With transition-state theory on rev-vdW-DF2//r²SCAN+rVV10, we obtain for methoxo(methyl)bis(methylcyclopentadienyl)hafnium adsorbed on a full inhibitor layer of acetic acid (bound by AcOH + OH* → C2H3O2* + H2O; 6.7 per nm²), less one molecule per cell, on amorphous HfO2 with 6.7 OH/nm² (1.19 nm² surface unit cell, gas-phase pressure of 10 Pa) (remark: not checked against measurements; one patch of a glass that a learned potential made; with estimated vibrations) a lg θeq for molecular adsorption at 250 °C, with no reactions considered of -9.1. Calculations on Mo(CO)6 adsorbed on a full inhibitor layer of trimethoxy(phenyl)silane (bound by SiPh(OMe)3 + H* → SiC8H11O2* + CH4O; 2.1 per nm²), less one molecule per cell, on amorphous SiO2 with 4.1 OH/nm² (1.45 nm² surface unit cell, gas-phase pressure of 10 Pa) with transition-state theory on optB88-vdW//r²SCAN+rVV10 (remark: not checked against measurements; one patch of a glass that a learned potential made; the reference layer relaxed to a lower form; the slab has a lower form; with estimated vibrations) yield a lg θeq for molecular adsorption at 250 °C, with no reactions considered of -4.1. Calculations on an O atom (bonded to 2 In and 2 Zn; 3.06 Å from the defect) at an O vacancy (charge 0; the missing O was bonded to 2 In and 1 Zn; nearest metals Zn at 1.7 Å, In at 1.7 Å, In at 2.1 Å, In at 3.2 Å and In at 3.4 Å) in amorphous indium-zinc oxide (1:1 In:Zn) with r2SCAN (remark: not checked against measurements; a learned potential made the glass; with the core hole its sign may differ) yield an initial-state O 1s core-level binding energy shift relative to the O average in the defect-free film of 0.31 eV and an O 1s binding energy shift in the initial-state approximation, relative to the same atom without the defect of 0.14 eV. With HSE06, we obtain for a zirconium dopant on a strontium site (ZrSr) in tausonite (strontium titanate) a Zr–O nearest-neighbour bond length for charge +2 of 2.03 Å and a Δr(Zr) from the lattice site, q = +2 of 0.75 Å. With LAK on r²SCAN geometries, we obtain for a Zn atom (neighbours O at 1.86, 1.96 and 2.13 Å; nearest metal Zn at 2.51 Å; 2.03 Å from the defect) with the most spin in its sphere at an O vacancy (charge +1; the missing O was bonded to 1 Ga and 3 Zn; nearest metals Zn at 2.0 Å, Zn at 2.1 Å, Zn at 2.3 Å, Zn at 3.0 Å and Ga at 3.0 Å) in amorphous gallium-zinc oxide (1:2 Ga:Zn) (remark: not checked against measurements; a learned potential made the glass; the isotropic part lacks core polarization; this form is never the stable one in HSE06) a ⁶⁷Zn Fermi contact coupling constant of 280 MHz, a ⁶⁷Zn hyperfine principal value (smallest in magnitude) of 267 MHz, an intermediate-magnitude principal value of the ⁶⁷Zn hyperfine tensor of 270 MHz and a zinc-67 principal hyperfine parameter A of largest magnitude of 303 MHz. Calculations on the gas-phase dissociation AuMe(PH3) → Au(PH3) + CH3 with B2GP-PLYP-D3(BJ)//ωB97X-D3(BJ) (remark: not checked against measurements) yield a BDE at 0 K of 3.22 eV. Calculations on a phosphorus dopant on a zirconium site (PZr) in zircon (ZrSiO4) with DD-RSH-CAM (remark: a charge may not be stable; the carriers may be the host's own; this method missed its lab check) yield an ε(−1/−2) − Ev of 7.27 eV, an Ec − ε(−1/−2) of 0.71 eV, an ε(−2/−3) − Ev of 7.42 eV and an Ec − ε(−2/−3) of 0.55 eV. With optB88-vdW//rev-vdW-DF2, we obtain for the reaction MoF6* + Si* → MoF5* + SiF* on Si-terminated Mo3Si(110) (remark: the same calculation in rev-vdW-DF2 missed its lab check) an activation energy relative to the separately adsorbed reactants of 0.78 eV.